First-principles data

According to r²SCAN, CsCo2P2 in I4/mmm has a mean Bader effective charge QB of Cs of 0.72 e, a mean Bader effective charge QB of Co of 0.18 e and a mean Bader effective charge QB of P of -0.54 e. According to r²SCAN, the 99Ru Mössbauer spectrum of orthorhombic Sc6RuZn5 in Cmmm has an isomer shift at Ru nuclei with respect to a metallic Ru absorber of 0.07 mm/s and an e²qQ for Ru of -0.02 mm/s. According to r²SCAN, cubic SrPt4In in F-43m has a volume-normalized absorption cross section of a small nanosphere in water (400–700 nm) of 13 μm²/μm³ and a volume-normalized absorption cross section of a small nanosphere in water (700–1350 nm) of 5.0 μm²/μm³. At the HSE06 level, monoclinic C26H30O19 in C2 shows a calculated bandgap of 3.72 eV.